{"compound": "BaSrBiTaO6", "space_group": "F-43m", "method": "DFT (r2SCAN)", "enthalpy of formation [eV per atom]": -2.7}
{"compound": "PdRb2I5Br", "space_group": "I4mm", "method": "r²SCAN+rVV10", "enthalpy of formation [eV per atom]": -0.9}
{"compound": "PdSeS", "space_group": "P21", "method": "vdW-DF3-opt2", "enthalpy of formation [eV per atom]": -0.3}
{"compound": "NaSrTaO4", "space_group": "P4/nmm", "method": "hybrid DFT (HSE06)", "enthalpy of formation [eV per atom]": -2.8}
{"compound": "Pt3Mg2Tl2Se6", "space_group": "R-3m", "method": "r²SCAN+rVV10", "enthalpy of formation [eV per atom]": -0.8}
{"compound": "IrHfH", "space_group": "Cmcm", "method": "DFT (r2SCAN)", "enthalpy of formation [eV per atom]": -0.6}
{"compound": "Bi3MgCa2Cs3", "space_group": "Pmmn", "method": "r²SCAN+rVV10", "enthalpy of formation [eV per atom]": -0.8}
{"compound": "CrMnO2", "space_group": "C2/c", "method": "DFT (r2SCAN)", "enthalpy of formation [eV per atom]": -1.8}
{"compound": "Cs2NaCmCl6", "space_group": "Fm-3m", "method": "DFT (r2SCAN)", "enthalpy of formation [eV per atom]": -2.4}
{"compound": "CoCrF6", "space_group": "P-1", "method": "r²SCAN+U", "enthalpy of formation [eV per atom]": -2.6}
{"compound": "rubidium copper trichloride (RbCuCl3)", "space_group": "C2/c", "method": "DFT (r2SCAN)", "enthalpy of formation [eV per atom]": -1.4}
{"compound": "Ba2BiH", "space_group": "I4/mmm", "method": "r²SCAN+rVV10", "enthalpy of formation [eV per atom]": -0.7}
{"compound": "wolframite-type MgWO4", "space_group": "P2/c", "system": "no spin", "expt.": "MgWO4 (P2/c): formation enthalpy -1517 kJ/mol (298 K)", "method": "DFT (r2SCAN)", "enthalpy of formation [eV per atom]": -2.7}
{"compound": "PdMg2PrSb", "space_group": "I4/mmm", "method": "DFT (r2SCAN)", "enthalpy of formation [eV per atom]": -0.9}
{"compound": "PaInSr2O6", "space_group": "I4/m", "method": "DFT (PBE)", "enthalpy of formation [eV per atom]": -2.8}
{"compound": "Sn3La5C", "space_group": "P63/mcm", "method": "DFT (r2SCAN)", "enthalpy of formation [eV per atom]": -0.8}
{"compound": "Ga2Ca3N4", "space_group": "C2/c", "method": "DFT (PBE)", "enthalpy of formation [eV per atom]": -0.7}
{"compound": "Mn2NiLi2O6", "space_group": "C2/m", "method": "DFT (r2SCAN)", "enthalpy of formation [eV per atom]": -2.0}
{"compound": "CsCu2F6", "space_group": "I41/amd", "method": "DFT (PBE)", "enthalpy of formation [eV per atom]": -1.8}
{"compound": "HfBaCl6", "space_group": "Fddd", "method": "DFT (PBE)", "enthalpy of formation [eV per atom]": -2.1}
{"compound": "PbC6Cl2", "space_group": "R-3m", "method": "r²SCAN+rVV10", "enthalpy of formation [eV per atom]": -0.4}
{"compound": "barium monotelluride (BaTe)", "space_group": "P63/mmc", "expt.": "BaTe (NaCl type (B1), Fm-3m): formation enthalpy -266 kJ/mol (298 K)", "method": "DFT (PBE)", "enthalpy of formation [eV per atom]": -1.8}
{"compound": "NaB4F13", "space_group": "P1", "method": "DFT (r2SCAN)", "enthalpy of formation [eV per atom]": -3.1}
{"compound": "vacancy-ordered double perovskite potassium hexabromoselenate(IV)", "method": "DFT (PBE)", "enthalpy of formation [eV per atom]": -0.9}